{"compound": "CoH(PF3)* → Co(PF3)* + H* on Co/Si-terminated CoSi2(110)", "method": "r2SCAN+rVV10//rev-vdW-DF2", "remark": "the same calculation in rev-vdW-DF2 missed its lab check", "activation barrier relative to the adsorbed reactant [eV]": 0.03}